When MnRh2Sn (space group I4/mmm) is calculated with PBEsol, the mean density of states in a window of roughly ±0.4 eV centred on EF is 0.336 states/eV per atom, the GH is 74.44 GPa, the modulus of elasticity (Hill average) is 198.2 GPa, the maximum phonon frequency at Γ (simulation cell) is 238.3 1/cm, the largest atomic spin magnetic moment is 3.723 Bohr magnetons and the Poisson's ratio (Hill) is 0.331. We ran r2SCAN on ordered Mg0.25Hg0.75Se0.25Te0.75 (space group R3m) and found that its electron effective mass is 0.04 m_0. We ran PET-MAD-S 1.6 (machine-learned potential) on ordered ZnS0.75Se0.25 (space group I4/mmm) and found that its mean atomic volume is 16.8 Å³ per atom. We ran HSE06 on MnGa2In6 (space group P-62m) and found that its mean density of states in a window of roughly ±0.2 eV centred on EF is 0.417 states/eV per atom and its largest atomic spin magnetic moment is 4.506 Bohr magnetons. We ran HSE12 on ThOsH6 (space group R-3m) (+2% biaxial strain in the (10-10) plane) and found that its computed smallest direct gap is 4.037 eV. When NbRh7 (space group Fm-3m) is calculated with WC, the mean density of states in a window of roughly ±0.2 eV centred on EF is 1.007 states/eV per atom. When NaTlFe2Te4 (space group C2) is calculated with PBEsol, the softest optical mode frequency at q = 0 (negative if unstable) is 18.92 1/cm. We ran PET-MAD-S 1.6+D3(BJ) (machine-learned potential) on Sr2Ca4P3At3 (space group C2/m) and found that its heat of formation is -1.59 eV per atom. We ran HSE06 on CsKHgF6 (space group P3m1) (remark: doubtful: the average over energy may be far from the value at the Fermi level itself, and can even change the other way) and found that its mean density of states in a window of roughly ±0.2 eV centred on EF is 0.879 states/eV per atom. We ran r²SCAN+SOC on Ca2CuAl7 (space group P4mm) and found that its heat of formation is -0.29 eV per atom. When ordered In0.5Ga0.5S0.5Te0.5 (space group Pm) is calculated with PBEsol (remark: doubtful), the static εr is 21.6. We ran PET-MAD-S 1.6 (machine-learned potential) on magnesium selenide (space group P4_2/mnm) (+2.25% shear strain between [001] and [110]) and found that its directionally averaged lattice thermal conductivity κL at room temperature is 9.275 W m⁻¹ K⁻¹, its lattice thermal conductivity perpendicular to the c axis at room temperature is 8.215 W m⁻¹ K⁻¹, its c-axis component of the lattice thermal conductivity tensor at room temperature is 11.39 W m⁻¹ K⁻¹ and its mean κ_lat of the monoisotopic crystal at room temperature is 9.706 W m⁻¹ K⁻¹. When OsRuP4 (space group P2/m) is calculated with r2SCAN, the mean atomic volume is 14.7 Å³ per atom. When MoCu4Al3 (space group P4/mmm) is calculated with HSE06, the softest optical mode frequency at q = 0 (negative if unstable) is 118.9 1/cm. When BeZnS2 (space group R3m) (+1.6% biaxial strain in the (0001) plane) is calculated with r2SCAN, the E_strained − E_unstrained is 4.669 meV per atom and the direction-averaged in-plane stress σip (positive for tension) is 2.825 GPa. When ordered Zr4Al0.5Ga0.5 (space group P4/m) is calculated with HSE06 (remark: without LO-TO splitting), the maximum zone-center phonon frequency (no LO-TO splitting) is 238 1/cm. When ordered Zr0.5Ti0.5Te2 (space group P2/m) (+5.4% shear strain between [010] and [100]) is calculated with HSE06+D3(BJ) (remark: without LO-TO splitting), the maximum zone-center phonon frequency (no LO-TO splitting) is 284 1/cm. When MgAgCl3 (space group R-3) is calculated with PET-OMAD-S+D3(BJ) (machine-learned potential), the mean atomic volume is 20.8 Å³ per atom. When RaSrSTe (space group R3m) is calculated with optPBE-vdW, the mean atomic volume is 37.1 Å³ per atom. We ran HSEsol on AuB (space group P4/nmm) and found that its mean atomic volume is 12.0 Å³ per atom. When PbH4 (space group C2/c) (at 8 GPa) is calculated with HSE06, the computed band-gap energy is 0.00 eV. We ran PBEsol on FrAgF5 (space group C2/m) (+1% biaxial strain in the (010) plane) and found that its softest optical mode frequency at q = 0 (negative if unstable) is 32.92 1/cm. When pyrite-type magnesium dioxide (-4.5% biaxial strain in the (001) plane) is calculated with PBEsol+D3 (remark: without LO-TO splitting), the maximum zone-center phonon frequency (no LO-TO splitting) is 925 1/cm. We ran HSE06 on Ir2ZnAl (space group Fm-3m) and found that its mean density of states in a window of roughly ±0.2 eV centred on EF is 0.180 states/eV per atom and its Fermi-surface average of vF is 13.20 10⁵ m/s. When Ta5WLi4 (space group Cmmm) is calculated with MACE-MPA-0 (machine-learned potential) (remark: doubtful: it relaxed to a cell whose proportions differ from the given one's by over 8%), the B0 is 39 GPa. We ran PET-OMAD-S+D3(BJ) (machine-learned potential) on CdMg2Se2Te (space group Cmc2_1) and found that its softest optical mode frequency at q = 0 (negative if unstable) is 31.49 1/cm, its directionally averaged lattice thermal conductivity κL at room temperature is 2.431 W m⁻¹ K⁻¹ and its mean κ_lat of the monoisotopic crystal at room temperature is 2.469 W m⁻¹ K⁻¹. We ran B1WC on CdHgSe2 (space group R3m) and found that its computed smallest direct gap is 0.333 eV. When Al5P3As2 (space group Imm2) is calculated with HSE06, the mean atomic volume is 21.4 Å³ per atom. When IrRh2Te3S6 (space group C2/m) is calculated with r2SCAN (remark: doubtful: the cell and its end members may not have kept one structure), the energy of mixing ΔE_mix (reference states: RhTeS2 and IrTeS2, both in space group R-3m) is -0.259 meV per atom. When CaPtF (space group R-3m) is calculated with PBEsol, the GH is 22.66 GPa, the modulus of elasticity (Hill average) is 62.81 GPa, the elastic tensor component C11 is 168.1 GPa, the elastic tensor component C12 is 115.0 GPa, the elastic tensor component C13 is 39.00 GPa and the elastic tensor component C33 is 133.5 GPa. When ordered In0.75Al0.25As0.5Sb0.5 (space group Pmm2) (+3% uniaxial strain along [010]) is calculated with PBEsol (remark: without LO-TO splitting), the maximum zone-center phonon frequency (no LO-TO splitting) is 309 1/cm. We ran PET-OMAD-S (machine-learned potential) on MgAuZn2Se4 (space group I-42m) (-1.2% biaxial strain in the (001) plane) and found that its softest optical mode frequency at q = 0 (negative if unstable) is 35.99 1/cm.